5-fold site of α-AlF$_{3}$(01-12), top Al atom (originally bonded to 5 F) carrying 2 acnac (the surface has 2 F fewer; acnac = 4-iminopent-2-en-2-olate), 1.92 nm² slab cell by r2SCAN+rVV10 (remark: a state may be metastable) → Bader charge of the Al atom 2.64 e, Q$_{Bader}$(ligands, total) -1.60 e, outward atomic displacement of Al 0.34 Å, shortest Al-surface bond distance, d$_{min}$ 1.79 Å, remaining surface coordination of the Al atom, ligands excluded 4
an adlayer of NH2 on Al-terminated Ni2Al3(10-11), 1.21 nm² cell by optB88-vdW//rev-vdW-DF2 (remark: not checked against measurements; the surface itself rearranges; at best metastable in rev-vdW-DF2; may be far too high, as forms that rebuild the surface were set aside) → average formation energy per adsorbate at a coverage of 14.1 nm⁻², relative to gas-phase NH$_{3}$ and H$_{2}$ -0.58 eV
Si$_{0.5}$Ge$_{0.5}$(100) with Si–Ge dimers carrying OH on Si and H on Ge, on alternate sides of the row, etch step (*GeH)(*Si)2Si(OH) + HBr(g) → (*Si)2SiBr(OH) + *GeH2 (HBr breaking the Si-Ge dimer bond), initial Si coordination: O at 1.66, Si at 2.35, Si at 2.37, Ge at 2.47 Å, lateral cell area 1.22 nm² by r2SCAN+rVV10 (remark: one random arrangement of the alloy) → zero-point energy correction to the reaction energy, from separated reactants to product 0.07 eV
one N2 molecule on free-standing graphene with a divacancy by rev-vdW-DF2 on r2SCAN+rVV10 geometries (remark: r2SCAN+rVV10 missed its lab check on the few such cases measured; bonds of the sheet break open; the gas bonds to the opening on its way, and may stay there; the molecule splits and forms again on the way; the molecule can also react with the sheet; partly strain, at r2SCAN+rVV10's lattice constant) → E$_{TS}$ − E$_{sheet}$ − E$_{gas}$ for permeation 3.03 eV, penetration barrier relative to the physisorption minimum 3.15 eV
pyridine adsorbed on GaAs(100)-(2×2), ending in As-S pairs, adsorbed as the whole molecule, 0.78 per square nanometre by r2SCAN+rVV10 (remark: not checked against measurements) → binding energy to the surface (negative if bound) -0.86 eV
the reaction H2O2* → 2 OH* on Ir(111) precovered with 2.5 Me-amd per nm², 1.61 nm² cell, Me-amd: N,N'-dimethylacetamidinate by optB88-vdW//rev-vdW-DF2 (remark: not checked against measurements) → reaction energy relative to isolated adsorbed species, without coadsorbate interactions -2.25 eV
amorphous ZrO2 on amorphous SiO2, O atom (bonded to 3 Zr at 1.96 to 2.18 Å; 3.3 Å from the defect's centre; 1.6 Å into the amorphous ZrO2 from the interface) at an O vacancy (charge +2; 2.8 Å into the amorphous ZrO2 from the interface) in a stack by HSE06 ΔSCF (remark: atoms' shifts narrowly missed their lab check; one small model of the interface; includes a wider rearrangement of the stack; atoms move off their sites) → O 1s core-level shift (CLS) referenced to the same atom in the defect-free cell 1.06 eV
SnO$_{2}$ glass, one H2 molecule, most stable site in a single supercell, center 2.7 Å from the nearest unperturbed host atom, shortest guest–host distance d(H–O) = 2.45 Å by r2SCAN on r2SCAN+rVV10 geometries (remark: not checked against measurements; a learned potential made the glass; for the intact gas, which may also react with the glass) → E$_{sol}$ (vs. free gas, < 0 if bound) -0.02 eV
AlSb, Nb replacing Al by DD-RSH-CAM (remark: spin-orbit coupling matters here, and is left out; less sure for a partly filled d or f shell; a charge may not be stable) → (1+/0) CTL above the VBM 0.04 eV, (1+/0) CTL below the CBM 1.75 eV, (1−/2−) CTL above the VBM 1.71 eV, (1−/2−) CTL below the CBM 0.08 eV
gaseous BCl2(iPr-amd), name: dichloro(N,N'-diisopropylacetamidinato)borane by binary-encounter-Bethe (BEB) theory on Hartree-Fock orbitals with an ωB97M-V threshold (remark: not checked against measurements) → σ$_{ion}$ (total, electron impact, 10 eV) 0.265 Å², σ$_{ion}$ (total, electron impact, 12 eV) 0.892 Å², σ$_{ion}$ (total, electron impact, 15 eV) 3.37 Å², σ$_{ion}$ (total, electron impact, 20 eV) 10.0 Å², σ$_{ion}$ (total, electron impact, 30 eV) 20.2 Å², σ$_{ion}$ (total, electron impact, 50 eV) 29.1 Å²
Ti$_{2}$AlC (space group P6$_{3}$/mmc, hexagonal), Zr diffusion by exchange with a vacancy, substitutional on the Al site, paired with V_Al by PBEsol on r2SCAN geometries (remark: not checked against measurements; an upper bound; activation energies built on it missed their lab check) → E$_{m}$ in the (001) plane 0.89 eV, E$_{saddle}$,max (solute hops) − E$_{min}$ (solute–vacancy pair) 0.53 eV
V substituted at the Ti position in non-crystalline Ti$_{35}$Al$_{15}$N$_{50}$, arithmetic mean over sites by RPBE on r2SCAN geometries (remark: not checked against measurements; a learned potential made the glass; only 2 sites gave a value; sites were chosen for an easy hop of the host's atom) → solute–vacancy binding energy for an adjacent Ti vacancy (positive = attraction) -0.14 eV, difference in vacancy-mediated diffusion activation energy from Ti self-diffusion, taken as barrier difference less vacancy binding energy 0.37 eV